Computed values

| formula | case | functional | remark | result |
|---|---|---|---|---|
| Ti(CH₃)Cl₂ on the γ-TiAl(110) surface terminated by Al | - | rev-vdW-DF2 | - | minimum Ti(ads)-Ti(surf) bond distance 2.64 Å; d_min(Ti–Al), adsorbate Ti to surface Al 2.73 Å; d_min(C–Al), adsorbate C to surface Al 2.17 Å; d_min(Cl–Al), adsorbate Cl to surface Al 2.38 Å; Ti-C bond length of the adsorbed species 2.27 Å; longest C-H bond length in the adsorbate 1.12 Å |
| TiBr4 adsorbed on Si-terminated C54-TiSi2(111) precovered with 17.6 Ti per nm² | 1.36 nm² cell | rev-vdW-DF2 | the program warned about an electronic state; it may split as it lands | minimum Ti(ads)-Ti(surf) bond distance 2.69 Å; d_min(Br–Ti), adsorbate Br to surface Ti 2.52 Å; longest Ti-Br bond length in the adsorbate 2.81 Å |
| adsorbed Ti(CH₃NCH₂)(N(CH₃)₂)Cl₂ on the Al-terminated Al₃Ti(110) surface | - | rev-vdW-DF2 | - | minimum Ti(ads)-Ti(surf) bond distance 2.82 Å; d_min(Ti–Al), adsorbate Ti to surface Al 2.85 Å; d_min(C–Al), adsorbate C to surface Al 2.08 Å; d_min(N–Al), adsorbate N to surface Al 1.97 Å; d_min(Cl–Al), adsorbate Cl to surface Al 2.41 Å; longest Ti-N bond length in the adsorbate 2.30 Å |
| TiI2 adsorbed on Si/Ti-terminated Ti5Si3(0001) | - | rev-vdW-DF2 | some starts fell apart, so it may be short-lived | minimum Ti(ads)-Ti(surf) bond distance 2.59 Å; d_min(Ti–Si), adsorbate Ti to surface Si 2.63 Å; d_min(I–Ti), adsorbate I to surface Ti 2.82 Å; longest Ti-I bond length in the adsorbate 2.81 Å |